WC predicts that Sb at the Te position (SbTe) in wurtzite MgTe (substituted fraction x = 1/18) has a net magnetic moment of the simulation cell (spin only) of 1 Bohr magnetons and a largest on-site spin moment of 0.472 Bohr magnetons.
DFT-PBE predicts that Al substituting for Zn in ZnHfF6 (Fm-3m) (1 in 4) (remark: doubtful) has a net magnetic moment of the simulation cell (spin only) of 0.481 Bohr magnetons and a largest on-site spin moment of 0.142 Bohr magnetons.
r²SCAN+D3(BJ)-ATM gives Sb at the Cd position (SbCd) (site 3 of 3) in CdTe2Zn (P3m1, #156) (substituted fraction x = 1/12) (remark: doubtful: the moment doesn't fit the electron count, so bands are partly filled on this k-mesh) a net magnetic moment of the simulation cell (spin only) of 0.772 Bohr magnetons and a largest on-site spin moment of 0.229 Bohr magnetons.
DFT-PBEsol predicts that neutral interstitial La (La(i)) in La2O3 (P-3m1, #164) ((0001)-oriented, in-plane biaxial strain of -1%, supercell size 30 atoms) (remark: doubtful: the moment doesn't fit the electron count, so bands are partly filled on this k-mesh) has a net magnetic moment of the simulation cell (spin only) of 0.627 Bohr magnetons and a largest on-site spin moment of 0.137 Bohr magnetons.
DFT-PBEsol predicts that Ni substituting for Zn (site 2 of 2) in Mg2Zn3O5 (Imm2) (1 in 9) has a net magnetic moment of the simulation cell (spin only) of 2 Bohr magnetons and a largest on-site spin moment of 1.529 Bohr magnetons.
DFT-r2SCAN predicts that Rb at the Ca position (RbCa) in rorisite (CaClF) (P4/nmm, #129) (substituted fraction x = 1/8) has a net magnetic moment of the simulation cell (spin only) of 0.999 Bohr magnetons and a largest on-site spin moment of 0.213 Bohr magnetons.
HSE03 predicts that Pb at the In position (PbIn) in β-InSe (P63/mmc, #194) (substituted fraction x = 1/16) (remark: doubtful) has a net magnetic moment of the simulation cell (spin only) of 0.493 Bohr magnetons and a largest on-site spin moment of 0.089 Bohr magnetons.
RPBE predicts that a neutral Ti vacancy (5-fold site) in BaCaTi2O6 (P4mm) (30-atom cell) (remark: doubtful: the moment doesn't fit the electron count, so bands are partly filled on this k-mesh) has a net magnetic moment of the simulation cell (spin only) of 3.838 Bohr magnetons and a largest on-site spin moment of 0.868 Bohr magnetons.
rev-vdW-DF2 predicts that vanadium at the W position in MoSe4W (P-6m2, #187) (substituted fraction x = 1/4) (remark: doubtful: the moment doesn't fit the electron count, so bands are partly filled on this k-mesh) has a net magnetic moment of the simulation cell (spin only) of 0.635 Bohr magnetons and a largest on-site spin moment of 0.273 Bohr magnetons.
DFT-PBE gives Ti at the Sc position (TiSc) (site 2 of 2) in In3N7Sc4 (R-3m, #166) (doped with 25% titanium) (remark: doubtful) a net magnetic moment of the simulation cell (spin only) of 0.156 Bohr magnetons and a largest on-site spin moment of 0.092 Bohr magnetons.
DFT-PBE gives Br substituting for S (site 1 of 3) in Rb2GeS3 (C2/m) (16.7% Br) a net magnetic moment of the simulation cell (spin only) of 1 Bohr magnetons and a largest on-site spin moment of 0.232 Bohr magnetons.
DFT-PBEsol gives Ni at the Mn position (NiMn) (site 2 of 2) in LiMn2NaO4 (Pmm2, #25) (doped with 12.5% nickel) a net magnetic moment of the simulation cell (spin only) of 27 Bohr magnetons and a largest on-site spin moment of 3.589 Bohr magnetons.
DFT-PBE predicts that C substituting for N (next to 3 Al and 1 Sc) in YScAl4N6 (Cm) (1 in 18) has a net magnetic moment of the simulation cell (spin only) of 0.998 Bohr magnetons and a largest on-site spin moment of 0.320 Bohr magnetons.
DFT-PBE gives Bi at the Se position (BiSe) (site 4 of 10) in Cd8HgS2Se10Zn3 (P1, #1) (substituted fraction x = 1/10) (remark: doubtful) a net magnetic moment of the simulation cell (spin only) of 0.111 Bohr magnetons and a largest on-site spin moment of 0.021 Bohr magnetons.
DFT (LDA) predicts that a neutral Zr vacancy (VZr) in F6ZnZr (Fm-3m, #225) (32-atom supercell) has a net magnetic moment of the simulation cell (spin only) of 4 Bohr magnetons and a largest on-site spin moment of 0.474 Bohr magnetons.
vdW-DF predicts that Nb substituting for Hf in Li2HfO3 (C2/m) (25% Nb) (remark: doubtful) has a net magnetic moment of the simulation cell (spin only) of 1 Bohr magnetons and a largest on-site spin moment of 0.711 Bohr magnetons.
rev-vdW-DF2 predicts that neutral P on the S site (PS) in BPS4 (I222, #23) ((001)-oriented, in-plane biaxial strain of +2.4%, supercell size 36 atoms) has a net magnetic moment of the simulation cell (spin only) of 1 Bohr magnetons and a largest on-site spin moment of 0.311 Bohr magnetons.
DFT-r2SCAN predicts that neutral Pb on the Se site (PbSe) in Pb2SSe (R-3m, #166) (52-atom supercell) (remark: doubtful: the moment doesn't fit the electron count, so bands are partly filled on this k-mesh) has a net magnetic moment of the simulation cell (spin only) of 1 Bohr magnetons and a largest on-site spin moment of 0.206 Bohr magnetons.
AM05 gives a neutral N vacancy (VN) (site 1 of 4) in AlInN6Sc4 (Cmmm, #65) (24-atom supercell) (remark: doubtful) a net magnetic moment of the simulation cell (spin only) of 0.038 Bohr magnetons and a largest on-site spin moment of 0.006 Bohr magnetons.
MS2 gives Tl at the Hg position (TlHg) in Al2HgS4 (I41/amd, #141) (substituted fraction x = 1/4) (remark: doubtful) a net magnetic moment of the simulation cell (spin only) of 0.215 Bohr magnetons and a largest on-site spin moment of 0.054 Bohr magnetons.
DFT (LDA) predicts that Ga substituting for Si in beta-Si3N4 (P63/m) (1 in 12) (remark: doubtful: the moment doesn't fit the electron count, so bands are partly filled on this k-mesh) has a net magnetic moment of the simulation cell (spin only) of 0.680 Bohr magnetons and a largest on-site spin moment of 0.130 Bohr magnetons.
DFT-PBE predicts that K at the Ba position (KBa) (site 1 of 2) in Ba3HfO9Zr2 (P4/mmm, #123) (substituted fraction x = 1/6) (remark: doubtful) has a net magnetic moment of the simulation cell (spin only) of 0.264 Bohr magnetons and a largest on-site spin moment of 0.022 Bohr magnetons.
mBJ gives a neutral H interstitial defect (H(i)) in kotoite-type B2Mg3O6 (44-atom supercell) a net magnetic moment of the simulation cell (spin only) of 1 Bohr magnetons and a largest on-site spin moment of 0.233 Bohr magnetons.
DFT-r2SCAN predicts that Nb at the Ge position (NbGe) in GeO8Si3 (Cmmm, #65) (substituted fraction x = 1/4) has a net magnetic moment of the simulation cell (spin only) of 1 Bohr magnetons and a largest on-site spin moment of 0.464 Bohr magnetons.
DFT-PBE predicts that a neutral S vacancy (VS) in MoS2Te2W (P-6m2, #187) (24-atom supercell) has a net magnetic moment of the simulation cell (spin only) of 0.000 Bohr magnetons and a largest on-site spin moment of 0.000 Bohr magnetons.
WC predicts that a neutral Ti vacancy (site 2 of 2) in HfTi3O8 (C222) (36-atom cell) has a net magnetic moment of the simulation cell (spin only) of 4 Bohr magnetons and a largest on-site spin moment of 1.062 Bohr magnetons.
AM05 gives a neutral Al vacancy (VAl) (6-fold site) in Al2O3 (R3m, #160) (35-atom supercell) a net magnetic moment of the simulation cell (spin only) of 2.992 Bohr magnetons and a largest on-site spin moment of 0.496 Bohr magnetons.
DFT (LDA) gives P at the Te position (PTe) in CrSiTe3 (R-3, #148) (substituted fraction x = 1/18) a net magnetic moment of the simulation cell (spin only) of 17.03 Bohr magnetons and a largest on-site spin moment of 3.451 Bohr magnetons.
DFT-PBEsol gives a neutral Be vacancy (VBe) (site 3 of 5) in Be5CdO6 (Cm, #8) (36-atom supercell) a net magnetic moment of the simulation cell (spin only) of 2 Bohr magnetons and a largest on-site spin moment of 0.406 Bohr magnetons.
DFT (LDA) gives N at the O position (NO) in Li2O2Pd (Immm, #71) (doped with 10% nitrogen) a net magnetic moment of the simulation cell (spin only) of 0.999 Bohr magnetons and a largest on-site spin moment of 0.332 Bohr magnetons.
DFT-r2SCAN predicts that Ti substituting for Cr in spinel CdCr2Se4 (Fd-3m) (12.5% Ti) has a net magnetic moment of the simulation cell (spin only) of 22 Bohr magnetons and a largest on-site spin moment of 3.206 Bohr magnetons.
PBEsol+D3(BJ) predicts that Se at the Cl position (SeCl) in α-Cl2Mg (R-3m, #166) (doped with 6.25% selenium and biaxially strained by +2% in the (0001) plane) has a net magnetic moment of the simulation cell (spin only) of 1 Bohr magnetons and a largest on-site spin moment of 0.683 Bohr magnetons.